DFT results

HSE06@PBE run on monoclinic NaOH(010) slab, 6.7 Å film finished: ionization potential = 5.57 eV
LDA run on In2GaAs2Sb in Imm2, (010) surface, 12.9 Å film finished: ionization potential = 4.68 eV
HSE06@PBE run on BaTeS2(100) slab in P-42_1m, No. 113, 7.2 Å film finished: ionization potential = 6.00 eV
PBEsol+D3(BJ) run on ordered Mg0.2Zn0.8S(11-20) slab in R3m, No. 160, 7.6 Å film finished: ionization potential = 6.10 eV
optB88-vdW run on 1T-HfS2, nanosheet, 1 layer finished: ionization potential = 6.58 eV
PBE+D3(BJ) run on ordered AlSe0.5S0.5, nanosheet finished: ionization potential = 5.94 eV
PBEsol run on MgHgSeTe in P3m1, (11-20) surface, 6.7 Å film finished: ionization potential = 5.68 eV
PBEsol run on ZnMg2O3(001) slab in Immm, No. 71, 9.1 Å film finished: ionization potential = 4.42 eV
PBE run on NbTiO4(100) slab in P-42_1m, No. 113, 9.5 Å film finished: ionization potential = 4.78 eV
HSE06@PBE run on Pb2SeTe in P4mm, (110) surface, 6.3 Å film finished: ionization potential = 4.70 eV
PBEsol run on Ga3PAs2 in Imm2, (100) surface, 5.9 Å film finished: ionization potential = 5.13 eV
HSE06@PBE run on WSSe in R3m, No. 160, nanosheet, 2 layers (remark: doubtful) finished: ionization potential = 5.81 eV
PBE run on diamond (C), (111)-oriented surface, 18.6 Å film, hydrogen-capped finished: ionization potential = 3.47 eV
PBE run on α-cristobalite SiO2(001) slab in P4_12_12, No. 92, 8.9 Å film finished: ionization potential = 8.10 eV [experiment: SiO2 (amorphous): ionisation energy = 9.4 eV]
revPBE run on rock-salt CaTe(110) slab in Fm-3m, No. 225, 11.1 Å film finished: ionization potential = 4.07 eV
PBEsol run on In2Hf2O7 in C2/m, (010) surface, 4.5 Å film finished: ionization potential = 6.58 eV